Calculated properties

When tetragonal PtLi₈ (I4/mmm) is calculated with PET-OMAD-S (machine-learned potential) (remark: without LO-TO splitting), the highest-frequency Γ mode without LO–TO splitting is 415 cm⁻¹.